First-principles data

r2SCAN meta-GGA gives an O atom (bonded to 1 Ga and 3 Zn; 3.46 Å from the defect) at interstitial H (charge -1; as a hydroxyl; nearest metals Ga at 2.5 Å, In at 2.8 Å, Zn at 3.1 Å, Ga at 3.2 Å and Zn at 5.4 Å) in low-density amorphous InGaZnO4 (5.24 g/cm³) (remark: not checked against measurements; a learned potential made the glass; it may ionize in a larger cell; metals trap two of the electrons, and in HSE06 such forms are almost never as stable as charge +1; includes a lasting rearrangement of the glass; without the cell's charged background, about 0.2 eV higher per unit of positive charge; with the core hole its sign may differ) an O 1s BE shift (initial state only) vs. mean O BE of the defect-free film of 0.69 eV and an initial-state contribution to the O 1s binding energy shift, referenced to the same atom with no defect present of 0.10 eV.
RPBE gives interstitial H solute at the asymmetric 52.2° Σ75 (3 -4 0)/(2 -11 10) boundary in fcc Cu (site 2 of 151, sorted from most to least stable with an ML potential, 1.04 solute atoms nm⁻²) (remark: not checked against measurements) a solute energy relative to that at its most favourable site in bulk Cu (negative values indicate a segregation tendency) of -0.20 eV.
B2GP-PLYP-D3(BJ)//ωB97X-D3(BJ) predicts that the appearance of F⁺ from gaseous WF5(NCO) under electron impact (co-products: WF4(NCO) + 2 e⁻) (remark: not checked against measurements) has a thermochemical threshold at 0 K of 22.25 eV.
harmonic transition-state theory on RPBE//rev-vdW-DF2 gives Ru(10-15): O2* → 2 O* (remark: it probably has a faster way to split) a log10 of the forward rate constant in s⁻¹ at 200 °C of 13.0, a log10 of the forward rate constant in s⁻¹ at 300 °C of 13.1, a log10 of the forward rate constant in s⁻¹ at 400 °C of 13.1, a log10 of the reverse reaction rate per site in s⁻¹ at unit coverages and 300 °C of -16.4 and a log₁₀ of the surface reaction probability per collision from the gas phase at 300 °C of 0.0.
DFT (PBEsol) gives C54 TiSi2 [Fddd] (r2SCAN-optimized geometry with lattice parameters a < b < c) a ρ₀λ product along a (constant mean free path approximation) of 10.8 ×10⁻¹⁶ Ω m², a (ρ₀λ)_b, constant mean free path of 12.1 ×10⁻¹⁶ Ω m², a resistivity–mean free path product for transport along c, constant-λ approximation of 13.9 ×10⁻¹⁶ Ω m² and a ρλ (constant λ, from direction-averaged σ) of 12.1 ×10⁻¹⁶ Ω m².
PBE0-D3(BJ) predicts that the gas-phase reaction GeH3(NEt2) → GeH4 + EtN=CHMe (remark: not checked against measurements) has a ΔH‡_298K for a single step of 299.9 kJ mol⁻¹ and a single-step entropy of activation, ΔS‡, at 298 K and 1 bar of 4 J/(mol K).
PBE0-D3(BJ)/SMD//B3LYP-D4 gives neutral aqueous hydrolysis of Ga(OH)2(H2O)–PH2 (a cluster mimicking GaP) at the Ga–P bond (hydrolytic cleavage in neat water with 4 additional explicit waters) (remark: this method missed its lab check; in ωB97M-V/SMD it lies below a neighboring minimum, so is no barrier from that side; includes the metal's uptake of water; the metal may hold too few waters) a ΔG_TS2 relative to the free reactants (Ga-P breaking, T = 25 °C) of 8.7 kJ mol⁻¹.
PBE0-D3(BJ) gives gaseous Pt(CO)3(PMe3) a R(Pt-C), central atom-ligand of 1.926 angstrom, a R(Pt-P), central atom-ligand of 2.344 angstrom, an IAO charge on the central Pt of 0.71 e and a net Bader charge on the Pt center of 0.12 e.
r2SCAN+rVV10 predicts that N2O adsorbed on bare Ti(0001) (coverage 0.84 per nm², intact) (remark: the slab's magnetism is unchecked; the slab's magnetism is probably much exaggerated; at best metastable, as a reacted form is lower in r2SCAN+rVV10) has a shortest bond from adsorbate N to surface Ti of 1.96 angstrom, a shortest bond from adsorbate O to surface Ti of 1.96 angstrom, a largest Δr(N–O) upon adsorption of 0.230 angstrom and a largest change in nitrogen-nitrogen bond length on adsorption of 0.210 angstrom.
HSE06-D3(BJ)//r2SCAN+rVV10 predicts that the reaction Hf* + 4 Cl* + 3 Hacac(g) → Hf vacancy + HfCl(acac)3(g) + 3 HCl(g) at a top Hf atom (originally bonded to 4 O and 3 Cl) on chlorinated m-HfO2(-111), Cl areal density 9.2 × 10¹⁴ cm⁻² (1.31 nm² surface cell) (remark: r2SCAN+rVV10 missed its lab check on which materials etch; includes the strain of a crowded layer; may include a rearrangement of the surface) has an overall reaction energy, normalised to the number of atoms removed of 1.21 eV.
r2SCAN+rVV10 gives Sr-doped tetragonal (P42/nmc) HfO2 with Sr on 6.25% of cation sites and compensating vacancies on 3.12% of O sites (epitaxially strained to the (111) plane of the polar phase at 0% biaxial strain, in its own lowest-energy orientation, single Hf30Sr2O62 SQS) (remark: this method missed its lab check; the tetragonal cell is distorted, and is tetragonal only on average; linear only in small fields) an orientationally averaged static dielectric constant, clamped cell of 30.5, an out-of-plane static dielectric constant (constant strain, fourfold axis ~55° from the surface normal) of 34.3, a lowest eigenvalue of the clamped static dielectric tensor of 22.7, an intermediate principal static κ at fixed strain of 32.8 and a largest principal static dielectric constant at fixed strain of 36.0.
LAK predicts that N on O's site in a stack of amorphous HfO2 and amorphous SiO2 between TiN(001) electrodes with 1.7 more O per nm² (10.5 Å from the electrode's outer plane at interface 1 (with the amorphous HfO2) and 1.7 Å from the boundary between the oxides, in the amorphous HfO2, at a site bonded to 3 Hf, 8.6×10¹³ per cm²) (remark: one site in one model; the charge is unsure) has a defect charge state with EF aligned to the electrode Fermi level of -1 e.